DFT results

In2TeSe4 [No. 87], (1 0 1) face by DFT-r2SCAN -> surface energy 0.3 J m-2
InSn4Bi [No. 12], (1 0 -1) face by DFT-r2SCAN (remark: perhaps lowered by a distortion) -> surface energy 0.2 J m-2
La3Pt4Al7 [No. 12], (1 0 0) face by r2SCAN+rVV10 -> surface energy 1.4 J m-2
disilver selenide [No. 62], (0 1 2) face by r2SCAN+rVV10 (remark: perhaps lowered by a distortion) -> surface energy 0.6 J m-2
MgCd7In16Br32 [No. 12], (0 1 0) face by DFT-r2SCAN -> surface energy 0.1 J m-2
Cr2B [Fddd], (115) surface by DFT-r2SCAN -> surface energy 3.4 J m-2
V6NiSi [Pm-3], (321) surface by DFT-r2SCAN -> surface energy 2.7 J m-2
iridarsenite (IrAs2) [P21/c], (010) surface by DFT-r2SCAN -> surface energy 1.5 J m-2
KGaTe2 [No. 122], (1 1 0) face by DFT-r2SCAN -> surface energy 0.2 J m-2
Pb2TmSbO6 [No. 15], (1 1 1) face by DFT-r2SCAN -> surface energy 0.8 J m-2
La2GeS [No. 141], (1 0 1) face by DFT-r2SCAN -> surface energy 0.9 J m-2
Pd8Ge [No. 139], (3 0 1) face by RPBE -> surface energy 1.0 J m-2
1T-nickel ditelluride, (0001) face, NM calculation by vdW-DF-cx -> surface energy 0.4 J m-2
iridium monoboride [No. 187], (11-20) face by DFT-PBEsol -> surface energy 2.5 J m-2
TiP-type zirconium monophosphide, (20-21) face by DFT-r2SCAN -> surface energy 1.5 J m-2
Si2BSb [No. 122], (1 1 2) face by DFT-r2SCAN -> surface energy 1.1 J m-2
CaCu3Ga2 [P6/mmm], (11-21) surface by r2SCAN+rVV10 -> surface energy 1.2 J m-2
Hf2OsIr [No. 225], (2 1 1) face by r2SCAN+rVV10 -> surface energy 2.5 J m-2
Ba2ZnV2O8 [P21/c], (101) surface by r2SCAN+U -> surface energy 0.6 J m-2
barium trisulfide [No. 113], (1 0 1) face by DFT-r2SCAN -> surface energy 0.4 J m-2
Y3NiPt [No. 11], (1 0 0) face, NM calculation by DFT-r2SCAN -> surface energy 0.9 J m-2
OsBe7Ge8As16 [No. 1], (1 -2 0) face by DFT-r2SCAN -> surface energy 0.8 J m-2
Ca2Pt2Ge [C2/c], (101) surface by DFT-r2SCAN -> surface energy 0.9 J m-2
Mg17Zn9NiO27 [No. 160], (11-20) face by DFT-r2SCAN -> surface energy 2.2 J m-2
BaMn2Fe4O11 [Cc], (001) surface by r2SCAN+U (remark: may be polar) -> surface energy 1.0 J m-2
LuRuB2 [Pnma], (100) surface by DFT-PBEsol -> surface energy 2.8 J m-2
Mg2CdTeSe2 [No. 36], (1 0 0) face by DFT-r2SCAN -> surface energy 0.3 J m-2
Pb4Sn11MoTe16 [No. 139], (0 1 0) face by r2SCAN+rVV10 -> surface energy 0.4 J m-2
TiNb3N4 [No. 221], (1 0 0) face by DFT-r2SCAN -> surface energy 1.2 J m-2
SrTa4O11 [No. 182], (11-20) face by DFT-r2SCAN -> surface energy 1.2 J m-2
ZrCoP [No. 62], (1 0 1) face, NM calculation by r2SCAN+rVV10 -> surface energy 2.3 J m-2
gadolinium aluminum garnet (Gd3Al5O12), (1 0 0) face by DFT-r2SCAN -> surface energy 1.7 J m-2